Computed values

At the r²SCAN level, tetragonal Au3K5Rb2O2 (space group I4/mmm, tetragonal) shows a conduction-band effective mass of 0.56 m_e.
According to r2SCAN+rVV10, orthorhombic Tl3ICl2 (space group Immm, orthorhombic) has a conduction-band effective mass of 0.36 m_e.
According to r²SCAN, tetragonal AuYOSe (space group P4/nmm, tetragonal) has a conduction-band effective mass of 0.25 m_e.
At the r²SCAN level, monoclinic SrS4O13 (space group C2/c, monoclinic) shows a conduction-band effective mass of 0.83 m_e.
According to r2SCAN+rVV10, orthorhombic AgRbIBr6 (space group Imm2, orthorhombic) has a conduction-band effective mass of 1.90 m_e.
At the r2SCAN+rVV10 level, WTe2 (space group R3m) shows a conduction-band effective mass of 0.50 m_e.
According to r2SCAN+rVV10, monoclinic C14H20N2S2 (space group P2_1/c, monoclinic) has a conduction-band effective mass of 4.10 m_e.
According to r²SCAN, rhombohedral CuCa2O2I (space group R-3m, rhombohedral) has a conduction-band effective mass of 1.10 m_e.
At the r2SCAN+rVV10 level, Tl3Pb2TaS6 (space group C2/m) shows a conduction-band effective mass of 1.30 m_e.
According to r2SCAN+rVV10, monoclinic Au2KCs3Sb2 (space group Pm, monoclinic) has a conduction-band effective mass of 0.54 m_e.
According to r2SCAN+rVV10, K2LaYTe4 (space group P2/m) has a conduction-band effective mass of 0.59 m_e.
At the r²SCAN level, rhombohedral Ag3YF6 (space group R-3c, rhombohedral) shows a conduction-band effective mass of 0.71 m_e.
At the r2SCAN+U level, wurtzite cobaltous oxide shows a conduction-band effective mass of 0.39 m_e.
At the r²SCAN level, tetrabasic lead sulfate (Pb5O4(SO4)) shows a conduction-band effective mass of 0.75 m_e.
According to r2SCAN+rVV10, C3H5N7O5 (space group P21) has a conduction-band effective mass of 6.60 m_e.
At the r²SCAN level, triclinic NbYON2 (space group P1, triclinic) shows a conduction-band effective mass of 0.73 m_e.
At the r2SCAN+rVV10 level, orthorhombic InSr11Sb9 (space group Iba2, orthorhombic) shows a conduction-band effective mass of 1.60 m_e.
According to r2SCAN+rVV10, monoclinic Cs6ICl5 (space group C2/m, monoclinic) has a conduction-band effective mass of 0.41 m_e.
According to r2SCAN+U+rVV10, monoclinic FeSeBr7 (space group Pc, monoclinic) has a conduction-band effective mass of 3.50 m_e.
According to r²SCAN, monoclinic PaLi2Na2S4 (space group C2/m, monoclinic) has a conduction-band effective mass of 6.00 m_e.
According to r²SCAN, Ra3CdSi2O8 (space group P-3m1) has a conduction-band effective mass of 0.39 m_e.
At the r2SCAN+U+rVV10 level, trigonal CrNiRbCl6 (space group P312, trigonal) shows a conduction-band effective mass of 17.00 m_e.
At the r2SCAN+rVV10 level, rhombohedral ordered In0.2Ga0.8Sb (space group R3m, rhombohedral) shows a conduction-band effective mass of 0.03 m_e.
According to r2SCAN+rVV10, C7H12O10PbS (space group P-1) has a conduction-band effective mass of 4.30 m_e.